Computed values

[GGA-PBEsol] monoclinic Ag₂AlGaO₄ [#12]: density = 6.831 g/cm³, mean distance to the nearest neighbour = 1.990 Å, lattice constant a = 5.082 Å, lattice constant b = 2.934 Å, lattice constant c = 12.27 Å, β of the conventional cell = 90.00 °
[rev-vdW-DF2] tetragonal Te [#76]: density = 6.321 g/cm³, mean distance to the nearest neighbour = 2.860 Å, lattice constant c = 7.256 Å, mean distance from the Te site to its 2 nearest neighbours = 2.860 Å [measured: Te (hexagonal (trigonal symmetry), P3121): density 6.24 g/cm³ (298 K)]
[r2SCAN meta-GGA] hexagonal Ba₃Ti₂O₃S₄ [#173]: density = 4.113 g/cm³, mean distance to the nearest neighbour = 2.210 Å, lattice constant a = 10.18 Å, lattice constant c = 6.159 Å, mean distance from the Ti site to its first shell of neighbours = 2.255 Å
[r2SCAN meta-GGA] trigonal LaIrNbO₆ [#163]: density = 6.899 g/cm³, mean distance to the nearest neighbour = 2.049 Å, lattice constant a = 5.255 Å, lattice constant c = 10.47 Å, mean distance from the Nb site to its 6 nearest neighbours = 1.997 Å
[HSE06 hybrid DFT] orthorhombic CdZnTe₂ [#39]: density = 5.618 g/cm³, mean distance to the nearest neighbour = 2.705 Å, lattice constant a = 9.002 Å, lattice constant b = 8.978 Å, lattice constant c = 12.67 Å
[r2SCAN meta-GGA] B2 CoGa [Pm-3m], +3.6% uniaxial strain along [001]: density = 9.235 g/cm³, mean distance to the nearest neighbour = 2.469 Å, shortest distance from Co to its first shell of neighbours = 2.469 Å, longest distance from Co to its first shell of neighbours = 2.469 Å, mean transverse strain = -1.480 %
[HSE06 hybrid DFT] monoclinic Ag₂CdGeS₃Te [#8]: density = 5.140 g/cm³, mean distance to the nearest neighbour = 2.401 Å, lattice constant a = 8.333 Å, lattice constant b = 8.062 Å, lattice constant c = 7.245 Å, β of the conventional cell = 124.0 °
[GGA-PBEsol] tetragonal GeHf₂C₂Sn [#119]: density = 8.519 g/cm³, mean distance to the nearest neighbour = 2.238 Å, lattice constant a = 3.408 Å, lattice constant c = 19.21 Å, mean distance from the Hf site to its 2 nearest neighbours = 2.120 Å
[r2SCAN meta-GGA] trigonal AcFeO₆Br [#149]: density = 6.190 g/cm³, mean distance to the nearest neighbour = 1.983 Å, lattice constant a = 5.162 Å, lattice constant c = 5.334 Å, mean distance from the Br site to its 6 nearest neighbours = 1.983 Å
[r²SCAN+D3(BJ)] monoclinic SbTeSe₄ [#5]: density = 5.818 g/cm³, mean distance to the nearest neighbour = 2.791 Å, lattice constant a = 13.46 Å, lattice constant b = 7.762 Å, lattice constant c = 12.54 Å, β of the conventional cell = 100.1 °
[r2SCAN meta-GGA] orthorhombic SiPdGe [#62]: density = 6.773 g/cm³, mean distance to the nearest neighbour = 2.452 Å, lattice constant a = 7.993 Å, lattice constant b = 3.931 Å, lattice constant c = 6.466 Å, mean distance from the Pd site to its 9 nearest neighbours = 2.699 Å
[r²SCAN+rVV10] rhombohedral SnIn₂Se₄ [#160], R3m configuration, 10% heteroatomic pairs: density = 6.117 g/cm³, mean distance to the nearest neighbour = 2.751 Å, lattice constant a = 4.004 Å, lattice constant c = 77.91 Å